1. Ba3AgBiO6 (R-3c), (11-20) surface, ending in Ba2O2 over Ba, from the bulk band edges: HSE06 EA 1.6 eV
2. Ca3B2O6 (0001) (R-3c, rhombohedral), BO3-terminated, with 3 Ca beneath, from the bulk band edges: r²SCAN EA 0.0 eV
3. stannite SnCdCu2Te4 (110), CdSnTe2-terminated, with Cu2Te2 beneath, from the bulk band edges: HSE06 EA 4.7 eV
4. BaMnO(BO3) (Pnma), (001) surface, ending in O over B, 2 O, Ba and O, from the bulk band edges: HSE06 EA 2.2 eV
5. PNF2 (110) (Cmc21, orthorhombic), F-terminated, with F and P beneath, from the bulk band edges: r²SCAN+rVV10 EA 1.4 eV
6. AlGaTeO6 (101) (P42nm, tetragonal), O-terminated, with Al beneath, from the bulk band edges: HSE06 EA 4.7 eV
7. Ga2MgGeN4 (001) (I-42m, tetragonal), terminated by a half layer of Ga, with 2 N beneath, from the bulk band edges: r²SCAN EA 2.5 eV
8. CH5B9Br5Cs (001) (P4/nmm, tetragonal), H-terminated, with C, 4 H, 4 B and 4 B beneath, from the bulk band edges: r²SCAN+rVV10 EA 2.4 eV
9. ZnSiAsP (011) (I212121, orthorhombic), terminated by a half layer of As, with Zn beneath, from the bulk band edges: HSE06 EA 3.3 eV
10. tellurite (TeO2), (010)-oriented surface, O-terminated, with Te, O and O beneath, from the bulk band edges: HSE06 EA 3.6 eV
11. TlSe-type TlS (301), S-terminated, with 2 Tl beneath, from the bulk band edges: HSE06 EA 3.9 eV
12. CTAS (TaAl3Ca3Si2O14), (10-10)-oriented surface, O-terminated, with Ca beneath, from the bulk band edges: r²SCAN EA 2.6 eV
13. GaSrGeH (10-10) (P3m1, trigonal), Sr-terminated, with Ge beneath, from the bulk band edges: r²SCAN EA 1.3 eV
14. orthorhombic Ca2Ge (100), Ca-terminated, with Ca beneath, from the bulk band edges: r²SCAN EA 1.8 eV
15. ZnCdSe2 (10-10) (P3m1, trigonal), ZnSe-terminated, with CdSe beneath, from the bulk band edges: HSE06 EA 4.5 eV
16. Zn6Ba3Si4TeO20 (110) (C2/m, monoclinic), terminated by O (out of ZnO), with Te, O, ZnO and O beneath, from the bulk band edges: r²SCAN EA 2.6 eV
17. SiS2 (001) (P21/c, monoclinic), terminated by 2 S, with S beneath, from the bulk band edges: r²SCAN+rVV10 EA 3.2 eV
18. Co3FeP4O16 (010) (Pm, monoclinic), terminated by 2 O, with CoFeP2O4 beneath, from the bulk band edges: r²SCAN+U EA 7.3 eV
19. scheelite VLuO4 (101), Lu-terminated, with O beneath, from the bulk band edges: HSE06 EA 2.9 eV
20. Sn2S3 (100) (P21/m, monoclinic), S-terminated, with Sn (out of SnS) and SnS beneath, from the bulk band edges: r²SCAN+rVV10 EA 4.7 eV; vs measured: Sn2S3 (Pnma): electron affinity = 3.56 eV (single crystal, 300 K, XPS and IPES)
21. double perovskite MoZnSr2O6 (101) (I4/m, tetragonal), terminated by a half layer of Zn, with O beneath, from the bulk band edges: r²SCAN EA 2.7 eV
22. CrBr2 (001) (C2/m, monoclinic), Br-terminated, with Cr beneath, from the bulk band edges: r²SCAN+U+rVV10 EA 4.2 eV
23. MoGdO4Cl (100) (C2/m, monoclinic), O-terminated, with Cl and Mo beneath, from the bulk band edges: HSE06 EA 5.7 eV
24. Nb3LaO9 (110) (C2/m, monoclinic), terminated by 2 O (out of NbO2), with Nb (out of NbO2) and O beneath, from the bulk band edges: r²SCAN EA 6.1 eV